Simulation summary

| Compound | Symmetry | System | Theory | Remark | Local magnetic moment on the Ru atom in charge state +2, within its PAW sphere [μB] | Local magnetic moment on the Ru atom in charge state -2, within its PAW sphere [μB] | Local magnetic moment on the Ru atom in charge state -3, within its PAW sphere [μB] |
|---|---|---|---|---|---|---|---|
| tetragonal ZrSiO4 (zirconium orthosilicate) | I4_1/amd, tetragonal | Ru-on-Si substitution | r2SCAN meta-GGA | the spin is unsure | 1.13 | 1.54 | 0.91 |